RPBE predicts that Co3Fe2Ni [Cm] has a total magnetic moment per atom of 1.9 μB/atom.

LDA predicts that Na2RuO3 [C2/m] has a total magnetic moment per atom of 0.2 μB/atom.